Simulation summary

crystal, symmetry, system, method, remark, result
BN, F-43m, "interstitial Ta, in the growth that favours it most, with chemical potentials relative to the elements of -0.92 eV for Ta", r2SCAN with HSE06 band edges, a lower state may be missing; an unsure finite-size correction; not checked against measurements, "E_f(q = +3, E_F = E_VBM) 13.52 eV; E_f(q = +2, E_F = E_VBM) 15.40 eV"
gaseous Rh(NH2), -, name: amidorhodium, binary-encounter-Bethe (BEB) theory on Hartree-Fock orbitals with an ωB97M-V threshold, not checked against measurements; Hartree-Fock's electronic state may differ from DFT's, 50 eV total electron ionisation (EI) cross-section 8.85 Å²; 70 eV total electron ionisation (EI) cross-section 9.25 Å²; 100 eV total electron ionisation (EI) cross-section 9.05 Å²; 200 eV total electron ionisation (EI) cross-section 7.37 Å²; 500 eV total electron ionisation (EI) cross-section 4.45 Å²; 1000 eV total electron ionisation (EI) cross-section 2.73 Å²
reaction Ir(CH2CHCHCH2)Cp(g) + 1/2 H2(g) → Ir(s) + CpH(g) + CH2CHCHCH2(g), -, -, ωB97M-V with measured sublimation enthalpies, this method missed its lab check, 298 K reaction enthalpy -0.26 eV
solid In2(C6H12NO)2(Me)4 (C6H12NO has SMILES CC([O-])=NC(C)(C)C), -, "molecular crystal, space group P-1, hypothetical packing copied from the Al analogue", r2SCAN+rVV10//rev-vdW-DF2, the same calculation in rev-vdW-DF2 missed its lab check on differences between like compounds; melting and decomposition are ignored, decadic logarithm of the saturation pressure p_sat in Pa at 25 °C -1.9; decadic logarithm of the saturation pressure p_sat in Pa at 75 °C 0.9; decadic logarithm of the saturation pressure p_sat in Pa at 125 °C 3.0; subl. temp. (VP = 1 mmHg) 377 K
an isolated pair of neutral H and Mg atoms, -, lowest electronic state found, scalar-relativistic r2SCAN, -, HOMO energy at 0.6 Å -3.49 eV; HOMO energy at 0.7 Å -3.54 eV; HOMO energy at 0.8 Å -3.59 eV; HOMO energy at 0.9 Å -3.65 eV; HOMO energy at 1 Å -3.72 eV; HOMO energy at 1.1 Å -3.79 eV
clean Si(001)-2×1 with a single C atom immediately beneath the site, -, "reaction SiH2Cl2(g) → SiHCl2* + H* (dissociative adsorption) at the two atoms of one dimer (bare Si and bare Si), 2.36 nm² cell", HSE06-D3(BJ)//r2SCAN+rVV10, not checked against measurements, E_ads of the unreacted molecule (negative = bound) -0.70 eV; energy of the product relative to the separated reactants -2.67 eV
RhClBr + Br⁺ + 2e⁻ channel in the electron ionization of gas-phase RhClBr2, -, -, PBE0-D3(BJ)//ωB97X-D3(BJ), not checked against measurements; a ground state's spin is unsure, thermochemical threshold at 0 K 13.41 eV
otherwise Cl-covered Si(001)-2×1, -, "reaction H* + H* → H2(g) (recombinative desorption) at the two atoms of one dimer (Si-H and Ge-H), 2.36 nm² cell", ωB97M-V//r2SCAN+rVV10 with a CCSD(T) cluster correction, r2SCAN+rVV10 missed its lab check on barriers; a higher saddle may lie on the way; other bonds change too; the surface rearranged as it relaxed, E_a 2.51 eV; activation energy of the reverse reaction starting from the adsorbed products 0.66 eV
β-Si3N4(0001) slab carrying 6.0 OH and 6.0 NH surface groups per nm², -, "reaction O-H* + Ru(cymene)(chd) → O-Ru(cymene)(chd·H)* (Ru(cymene)(chd) = (1,3-cyclohexadiene)(p-cymene)ruthenium), 1.50 nm² cell, gas at 10 Pa", transition-state theory on ωB97M-V//r2SCAN+rVV10, r2SCAN+rVV10 missed its lab check on sticking probabilities; a lower path may exist; the slab has a lower form, "Arrhenius activation energy E_a with the adsorbed state as initial state, T = 250 °C 1.70 eV; log10(k/s⁻¹) from the adsorbed state at 250 °C -3.3; log k_b (base 10, backward reaction, s⁻¹) at 250 °C 3.7; log10 of the one-way (forward) rate per site in s⁻¹ at 250 °C, with no reverse reaction -9.1"
the reaction NH* + O* → OH* + N* on Al-terminated θ-CuAl2(001), -, -, optB88-vdW//rev-vdW-DF2, the same calculation in rev-vdW-DF2 missed its lab check, "E_TS − E_IS, with the reactants adsorbed separately as the initial state 1.94 eV"
H-covered AlN(000-1), -, "reaction Al(CH3)3(g) + H* → Al(CH3)2* + CH4(g) (exchange with a surface group; the molecule's C atom bonds to the surface group's H atom, and the rest of the molecule stays on the surface) at a surface N atom, H on three top atoms in four, 1.00 nm² cell", r2SCAN+rVV10, not checked against measurements, activation energy from the adsorbed state 1.35 eV; transition-state energy relative to the separated reactants -0.90 eV; activation energy of the reverse reaction starting from the adsorbed products 0.96 eV
"Ba-doped m-Hf0.5Zr0.5O2 (P21/c), 9.38 cat% Ba, with 4.69% compensating O vacancies", -, "stress-free, one quasi-random Zr15Hf14Ba3O61 cell", HSE06, not checked against measurements, "shortest cell edge in the pseudocubic setting 5.184 angstrom; pseudocubic lattice parameter b_pc, with a_pc ≤ b_pc ≤ c_pc 5.257 angstrom; longest pseudocubic lattice parameter 5.346 angstrom"
vitreous HfAl2O5, -, "reaction Al-O + NH3 → Al-NH2 + H-O of one molecule with one Al-O bond, at one 1.85 Å bond picked as typical, with the attacked Al bonded to 5 O, and the leaving O to 3 Al at angles of 100° and 131° to the bond", r2SCAN on r2SCAN+rVV10 geometries, "barely checked against measurements; a learned potential made the glass; other bonds change too; probably about 0.2 eV too low, to judge by coupled cluster on molecules; the search is unsure in glasses with a metal; includes the molecule's move from another atom, where it may react more easily", E_act with respect to the molecule's most favorable state next to the bond 1.82 eV
HCl-mediated Si–O bond scission in the SiO2 model cluster Si(OSiH3)F2-OSiH3 in water, -, "3 further explicit waters, etchant at 1 mol/L, its parts already together, associative path", PBE0-D3(BJ)/SMD//B3LYP-D4, this method missed its lab check, "largest free energy barrier at 25 °C measured from the reactants or any preceding minimum 104.0 kJ mol⁻¹; log₁₀(k_TST/s⁻¹) per bond (25 °C, [preassociated etchant] = 1 M) -5.4"
a free-standing (001) film of 4 cation layers cut from monoclinic (P21/c) ZrO2, -, with 2 H2O taken up on each face per 27 Å² cell, one-shot HSE06 on r2SCAN+rVV10 orbitals and geometries, not checked against measurements; sensitive to the arrangement of H; the k-mesh can miss a band edge, ionization energy averaged over both surfaces 7.26 eV; electron affinity E_vac − E_C (avg. of both sides) 1.78 eV; calculated energy band gap (counting any surface states) 5.5 eV
the gas-phase dissociation (CF3)2CO⁺ → CF3CO⁺ + CF3, -, parent molecule: hexafluoroacetone, ωB97M-V//ωB97X-D3(BJ), not checked against measurements, ΔE_diss(0 K) 0.87 eV
gas-phase dissociative ionization e⁻ + ZnEt2(thf) → ZnEt2 + THF⁺ + 2 e⁻, -, thf: tetrahydrofuran, ωB97M-V//ωB97X-D3(BJ), not checked against measurements, thermochemical threshold at 0 K 9.57 eV
dissociation step *CCHC → *CHC + *C on the (10-11) facet of Ru, -, -, optB88-vdW//rev-vdW-DF2, the same calculation in rev-vdW-DF2 missed its lab check, reaction barrier measured from the adsorbed reactant 0.31 eV
amorphous phase of In-Ga-Zn-O with 2:1:3 cation stoichiometry, -, "H atom (neighbours Zn at 1.61 Å (which has 3 O), Zn at 1.74 Å (4 O), Zn at 1.88 Å (4 O); nearest O at 2.17 and 2.47 Å) at interstitial H (charge 0; as H on metal; nearest metals Zn at 1.6 Å, Zn at 1.7 Å, Zn at 1.9 Å, Zn at 3.2 Å and Zn at 3.2 Å)", LAK on r2SCAN geometries, a learned potential made the glass; the structure isn't a minimum in HSE06; this form is never the stable one in HSE06, ¹H isotropic hyperfine coupling constant 431 MHz; smallest-magnitude principal value of the ¹H hyperfine tensor 429 MHz; principal ¹H hyperfine coupling constant of intermediate magnitude 430 MHz; principal ¹H hyperfine coupling constant of greatest magnitude 434 MHz
pseudomorphic Rh on Zr(0001), -, 1 monolayer, r2SCAN+rVV10, the slab's magnetism may be an artefact, "work function 4.30 eV; min. distance, first deposited layer to substrate zirconium atoms 2.54 angstrom; surface-layer spin moment per atom, magnitude, from Hirshfeld analysis 0.00 μ_B; d-band centre of the outermost atomic layer, referenced to the Fermi energy -1.57 eV"
"hexagonal MoS2 (2H, P63/mmc) with 12.5% V occupancy of the Mo site (2.3×10²¹ V atoms/cm³)", -, "bulk layered crystal, periodic array of neutral dopants, at the undoped r2SCAN+rVV10 lattice, no spin-orbit coupling", LAK on r2SCAN+rVV10 geometries, not checked against measurements, "Fermi level depth below the valence band maximum (undoped host, rigid-band approximation, same hole concentration) 0.719 eV; rigid-band density of states at the Fermi level of the undoped host at the same hole concentration 8e+21 per eV per cm³"
HfO2 (polar orthorhombic Pca2₁) doped with Ba on 3.12% of the cation sublattice and charge-balanced by vacancies on 1.56% of O sites, -, "clamped to the polar phase's (001) plane at -1% biaxial strain, in its own lowest orientation, one quasi-random Hf31BaO63 cell", LDA, not checked against measurements, "shortest cell edge in the pseudocubic setting 4.929 angstrom; pseudocubic lattice parameter b_pc, with a_pc ≤ b_pc ≤ c_pc 5.058 angstrom; longest pseudocubic lattice parameter 5.150 angstrom"
tetragonal AlSc2Si2, "P4/mbm, no. 127", r2SCAN structure, r²SCAN, -, Sharvin conductance per unit area through the (001) plane 0.361 ×10¹⁵ S/m²; Sharvin conductance per unit area through the (100) plane 0.342 ×10¹⁵ S/m²; Sharvin conductance per unit area through the (110) plane 0.319 ×10¹⁵ S/m²; Sharvin conductance per unit area through the (101) plane 0.347 ×10¹⁵ S/m²; Sharvin conductance per unit area through the (111) plane 0.343 ×10¹⁵ S/m²
In-Ga-O in the amorphous phase (In:Ga at. ratio 2:1), -, "In atom (bonded to 6 O; 3.63 Å from the defect) at interstitial H (charge -1; as H on metal; nearest metals In at 1.9 Å, In at 1.9 Å, In at 2.8 Å, In at 3.0 Å and In at 3.3 Å)", HSE06 on r2SCAN geometries, "such values missed their lab check, which had only other elements; a learned potential made the glass; usually not the lowest form at this charge; includes a lasting rearrangement of the glass", ¹¹⁵In nuclear quadrupole coupling constant (C_Q) -172 MHz